Simulation summary

| crystal | symmetry | method | result |
|---|---|---|---|
| wurtzite BeTe | P63mc | r2SCAN meta-GGA | rms vibrational amplitude of beryllium in the c direction at 298 K 0.098 angstrom; root mean square atomic displacement (Be, ⊥ c, 298 K) 0.099 angstrom; rms vibrational amplitude of tellurium in the c direction at 298 K 0.079 angstrom; root mean square atomic displacement (Te, ⊥ c, 298 K) 0.083 angstrom |
| RbPd2F5 | Imma | r2SCAN meta-GGA | rms displacement of Rb along the a axis at 298 K 0.157 angstrom; rms displacement u_rms of Rb along [010] at T = 298 K 0.130 angstrom; rms vibrational amplitude of rubidium in the c direction at 298 K 0.203 angstrom; rms displacement of Pd along the a axis at 298 K 0.113 angstrom; rms displacement u_rms of Pd along [010] at T = 298 K 0.099 angstrom; rms vibrational amplitude of palladium in the c direction at 298 K 0.110 angstrom |
| Bi₂TeO₆ | P2₁/c, No. 14 | r2SCAN meta-GGA | rms displacement of Bi along the a axis at 298 K 0.093 angstrom; rms displacement u_rms of Bi along [010] at T = 298 K 0.112 angstrom; rms vibrational amplitude of bismuth in the c direction at 298 K 0.099 angstrom; rms displacement of Te along the a axis at 298 K 0.075 angstrom; rms displacement u_rms of Te along [010] at T = 298 K 0.101 angstrom; rms vibrational amplitude of tellurium in the c direction at 298 K 0.090 angstrom |
| AgCu₂AsTe₄ | I4̄2m, No. 121 | r2SCAN+rVV10 | rms vibrational amplitude of tellurium in the c direction at 298 K 0.130 angstrom; root mean square atomic displacement (Te, ⊥ c, 298 K) 0.123 angstrom |
| BaAuSF | Cmme | r2SCAN meta-GGA | rms displacement of Ba along the a axis at 298 K 0.099 angstrom; rms displacement u_rms of Ba along [010] at T = 298 K 0.101 angstrom; rms vibrational amplitude of barium in the c direction at 298 K 0.104 angstrom; rms displacement of Au along the a axis at 298 K 0.118 angstrom; rms displacement u_rms of Au along [010] at T = 298 K 0.137 angstrom; rms vibrational amplitude of gold in the c direction at 298 K 0.110 angstrom |
| Na₄BaCl₆ | Cmcm, No. 63 | r2SCAN+rVV10 | rms displacement of Na along the a axis at 298 K 0.146 angstrom; rms displacement u_rms of Na along [010] at T = 298 K 0.144 angstrom; rms vibrational amplitude of sodium in the c direction at 298 K 0.137 angstrom; rms displacement of Ba along the a axis at 298 K 0.097 angstrom; rms displacement u_rms of Ba along [010] at T = 298 K 0.147 angstrom; rms vibrational amplitude of barium in the c direction at 298 K 0.142 angstrom |
| AgCuCdSiTe₄ | I4̄, No. 82 | r2SCAN+rVV10 | rms vibrational amplitude of silicon in the c direction at 298 K 0.107 angstrom; root mean square atomic displacement (Si, ⊥ c, 298 K) 0.109 angstrom; rms vibrational amplitude of tellurium in the c direction at 298 K 0.121 angstrom; root mean square atomic displacement (Te, ⊥ c, 298 K) 0.121 angstrom |
| TlGeI₃ | Pnma, No. 62 | r2SCAN+rVV10 | rms displacement of Tl along the a axis at 298 K 0.254 angstrom; rms displacement u_rms of Tl along [010] at T = 298 K 0.183 angstrom; rms vibrational amplitude of thallium in the c direction at 298 K 0.202 angstrom; rms displacement of Ge along the a axis at 298 K 0.161 angstrom; rms displacement u_rms of Ge along [010] at T = 298 K 0.163 angstrom; rms vibrational amplitude of germanium in the c direction at 298 K 0.154 angstrom |
| Ga₂VO₄ | Imma, No. 74 | r2SCAN+U | rms displacement of O along the a axis at 298 K 0.069 angstrom; rms displacement u_rms of O along [010] at T = 298 K 0.070 angstrom; rms vibrational amplitude of oxygen in the c direction at 298 K 0.067 angstrom |
| Rb2CoF4 | I4/mmm | r2SCAN+U | rms vibrational amplitude of rubidium in the c direction at 298 K 0.112 angstrom; root mean square atomic displacement (Rb, ⊥ c, 298 K) 0.121 angstrom; rms vibrational amplitude of cobalt in the c direction at 298 K 0.095 angstrom; root mean square atomic displacement (Co, ⊥ c, 298 K) 0.084 angstrom; rms vibrational amplitude of fluorine in the c direction at 298 K 0.118 angstrom; root mean square atomic displacement (F, ⊥ c, 298 K) 0.122 angstrom |
| Ba₃Sr₄O₇ | Immm, No. 71 | r2SCAN meta-GGA | rms displacement of Ba along the a axis at 298 K 0.088 angstrom; rms displacement u_rms of Ba along [010] at T = 298 K 0.084 angstrom; rms vibrational amplitude of barium in the c direction at 298 K 0.088 angstrom; rms displacement of Sr along the a axis at 298 K 0.087 angstrom; rms displacement u_rms of Sr along [010] at T = 298 K 0.092 angstrom; rms vibrational amplitude of strontium in the c direction at 298 K 0.086 angstrom |
| Y₂CdGe₂ | P4/mbm, No. 127 | r2SCAN meta-GGA | rms vibrational amplitude of yttrium in the c direction at 298 K 0.074 angstrom; root mean square atomic displacement (Y, ⊥ c, 298 K) 0.079 angstrom; rms vibrational amplitude of cadmium in the c direction at 298 K 0.151 angstrom; root mean square atomic displacement (Cd, ⊥ c, 298 K) 0.095 angstrom; rms vibrational amplitude of germanium in the c direction at 298 K 0.075 angstrom; root mean square atomic displacement (Ge, ⊥ c, 298 K) 0.082 angstrom |
| CeCo4B4-type DyRh₄B₄ | - | r2SCAN meta-GGA | rms vibrational amplitude of dysprosium in the c direction at 298 K 0.066 angstrom; root mean square atomic displacement (Dy, ⊥ c, 298 K) 0.079 angstrom; rms vibrational amplitude of rhodium in the c direction at 298 K 0.067 angstrom; root mean square atomic displacement (Rh, ⊥ c, 298 K) 0.067 angstrom; rms vibrational amplitude of boron in the c direction at 298 K 0.085 angstrom; root mean square atomic displacement (B, ⊥ c, 298 K) 0.082 angstrom |
| lanthanum chromite | Pnma, No. 62 | r2SCAN+U | rms displacement of La along the a axis at 298 K 0.070 angstrom; rms displacement u_rms of La along [010] at T = 298 K 0.067 angstrom; rms vibrational amplitude of lanthanum in the c direction at 298 K 0.067 angstrom; rms displacement of Cr along the a axis at 298 K 0.053 angstrom; rms displacement u_rms of Cr along [010] at T = 298 K 0.053 angstrom; rms vibrational amplitude of chromium in the c direction at 298 K 0.052 angstrom |
| MgScGaO4 | Imma | r2SCAN meta-GGA | rms displacement of Ga along the a axis at 298 K 0.058 angstrom; rms displacement u_rms of Ga along [010] at T = 298 K 0.061 angstrom; rms vibrational amplitude of gallium in the c direction at 298 K 0.060 angstrom; rms displacement of O along the a axis at 298 K 0.068 angstrom; rms displacement u_rms of O along [010] at T = 298 K 0.068 angstrom; rms vibrational amplitude of oxygen in the c direction at 298 K 0.068 angstrom |
| Na₂Mg₂FeH₈ | Pbam, No. 55 | r2SCAN meta-GGA | rms displacement of Na along the a axis at 298 K 0.120 angstrom; rms displacement u_rms of Na along [010] at T = 298 K 0.118 angstrom; rms vibrational amplitude of sodium in the c direction at 298 K 0.154 angstrom; rms displacement of Mg along the a axis at 298 K 0.106 angstrom; rms displacement u_rms of Mg along [010] at T = 298 K 0.088 angstrom; rms vibrational amplitude of magnesium in the c direction at 298 K 0.089 angstrom |
| zabuyelite (lithium carbonate) | C2/c, No. 15 | r2SCAN meta-GGA | rms displacement of Li along the a axis at 298 K 0.109 angstrom; rms displacement u_rms of Li along [010] at T = 298 K 0.105 angstrom; rms vibrational amplitude of lithium in the c direction at 298 K 0.137 angstrom; rms displacement of C along the a axis at 298 K 0.084 angstrom; rms displacement u_rms of C along [010] at T = 298 K 0.082 angstrom; rms vibrational amplitude of carbon in the c direction at 298 K 0.105 angstrom |
| CmHBr₂ | P6₃/mmc, No. 194 | r2SCAN+rVV10 | root-mean-square displacement of Cm atoms along the c axis at 298 K 0.107 angstrom; rms displacement of Cm perpendicular to c at 298 K 0.077 angstrom; rms vibrational amplitude of hydrogen in the c direction at 298 K 0.172 angstrom; root mean square atomic displacement (H, ⊥ c, 298 K) 0.137 angstrom; rms vibrational amplitude of bromine in the c direction at 298 K 0.104 angstrom; root mean square atomic displacement (Br, ⊥ c, 298 K) 0.107 angstrom |
| Li₅NBr₂ | Immm, No. 71 | r2SCAN meta-GGA | rms displacement of Br along the a axis at 298 K 0.120 angstrom; rms displacement u_rms of Br along [010] at T = 298 K 0.130 angstrom; rms vibrational amplitude of bromine in the c direction at 298 K 0.141 angstrom |
| tetragonal indium sulfide | - | r2SCAN meta-GGA | rms vibrational amplitude of indium in the c direction at 298 K 0.109 angstrom; root mean square atomic displacement (In, ⊥ c, 298 K) 0.113 angstrom; rms vibrational amplitude of sulfur in the c direction at 298 K 0.102 angstrom; root mean square atomic displacement (S, ⊥ c, 298 K) 0.104 angstrom |
| C₈H₈Cl₂N₄Zn | Ccce, No. 68 | r2SCAN+rVV10 | rms displacement of Cl along the a axis at 298 K 0.162 angstrom; rms displacement u_rms of Cl along [010] at T = 298 K 0.144 angstrom; rms vibrational amplitude of chlorine in the c direction at 298 K 0.162 angstrom |
| Ti₅Se₄ | I4/m, No. 87 | r2SCAN meta-GGA | rms vibrational amplitude of titanium in the c direction at 298 K 0.081 angstrom; root mean square atomic displacement (Ti, ⊥ c, 298 K) 0.077 angstrom; rms vibrational amplitude of selenium in the c direction at 298 K 0.075 angstrom; root mean square atomic displacement (Se, ⊥ c, 298 K) 0.079 angstrom |
| LiFePO4 | Cmcm | r2SCAN+U | rms displacement of Li along the a axis at 298 K 0.157 angstrom; rms displacement u_rms of Li along [010] at T = 298 K 0.104 angstrom; rms vibrational amplitude of lithium in the c direction at 298 K 0.102 angstrom; rms displacement of Fe along the a axis at 298 K 0.081 angstrom; rms displacement u_rms of Fe along [010] at T = 298 K 0.071 angstrom; rms vibrational amplitude of iron in the c direction at 298 K 0.075 angstrom |
| tricalcium tungstate | P2₁/c, No. 14 | r2SCAN meta-GGA | rms displacement of O along the a axis at 298 K 0.091 angstrom; rms displacement u_rms of O along [010] at T = 298 K 0.088 angstrom; rms vibrational amplitude of oxygen in the c direction at 298 K 0.097 angstrom |